According to DD-RSH-CAM, the Ca_Ga defect in β-gallium oxide (Wyckoff position 4i, 6-fold coordinated by O, average bond length 2.00 Å) has an off-center displacement of Ca (charge state +1) of 0.08 Å.